An In atom (neighbours O at 2.02, 2.05, 2.15, 2.19 and 2.26 Å; nearest metal Ga at 2.88 Å) in low-density non-crystalline InGaZnO4 (mass density 5.24 g/cm³) (defect-free, quenched sample 6) was studied in HSE06 ΔSCF on r²SCAN geometries (remark: not checked against measurements; a learned potential made the glass), where its In 3d XPS binding energy shift vs. the mean over In atoms in the defect-free film equals 0.24 eV.